Calculated properties

With r²SCAN with HSE06 band edges, we obtain for a Sb atom occupying a B lattice site (Sb(B)) in c-boron nitride (remark: an unsure finite-size correction; the host's gap may be too narrow) a (2+/+) thermodynamic transition level above the valence band edge of 3.94 eV and a (2+/+) thermodynamic transition level below the conduction band edge of 1.85 eV.